Task: estimate the r²SCAN+rVV10 result for K2Zn2SbAs [P-6m2].
Answer: states at Fermi level with spin-orbit coupling 0.003 per eV per atom

Task: estimate the r²SCAN+rVV10 result for La6Bi2AsSe3 [No. 12].
Answer: states at Fermi level with spin-orbit coupling 0.41 per eV per atom

Task: estimate the r2SCAN meta-GGA result for CuAu5Bi [No. 123].
Answer: states at Fermi level with spin-orbit coupling 0.44 per eV per atom

Task: estimate the r2SCAN meta-GGA result for Hf2Cr2Si2C [No. 12].
Answer: states at Fermi level with spin-orbit coupling 0.59 per eV per atom and cohesive energy with spin-orbit coupling 5.65 eV/atom

Task: estimate the r2SCAN meta-GGA result for Ag6GaSb [No. 123].
Answer: states at Fermi level with spin-orbit coupling 0.29 per eV per atom

Task: estimate the r2SCAN meta-GGA result for NiAs-type CuSn [P63/mmc].
Answer: states at Fermi level with spin-orbit coupling 0.31 per eV per atom

Q: What does r2SCAN meta-GGA give for TiNiAuZn [No. 216]?
A: The states at Fermi level with spin-orbit coupling is 0.75 per eV per atom.

Q: What does r2SCAN meta-GGA give for YAgAu4 [No. 191]?
A: The states at Fermi level with spin-orbit coupling is 0.38 per eV per atom.

Task: estimate the r2SCAN meta-GGA result for Zr5NiSb9 [No. 85].
Answer: states at Fermi level with spin-orbit coupling 0.41 per eV per atom

Q: What does r2SCAN meta-GGA give for NiIr [No. 8]?
A: The states at Fermi level with spin-orbit coupling is 1.26 per eV per atom and the cohesive energy with spin-orbit coupling is 5.44 eV/atom.

Task: estimate the r2SCAN meta-GGA result for YHfCo2Zn [No. 44].
Answer: states at Fermi level with spin-orbit coupling 0.54 per eV per atom and cohesive energy with spin-orbit coupling 4.35 eV/atom

Q: What does r2SCAN meta-GGA give for UFe2B6 [Immm]?
A: The states at Fermi level with spin-orbit coupling is 0.54 per eV per atom.

Task: estimate the r2SCAN meta-GGA result for SrLaPt2P2 [No. 194].
Answer: states at Fermi level with spin-orbit coupling 0.22 per eV per atom

Q: What does r2SCAN meta-GGA give for Ba2Pt6GeSi [C2/m]?
A: The states at Fermi level with spin-orbit coupling is 0.27 per eV per atom.

Task: estimate the r²SCAN+rVV10 result for Sc3In3UTe8 [No. 166].
Answer: states at Fermi level with spin-orbit coupling 0.24 per eV per atom

Task: estimate the r2SCAN meta-GGA result for Ca3Ta3MoN8 [R-3m].
Answer: states at Fermi level with spin-orbit coupling 0.24 per eV per atom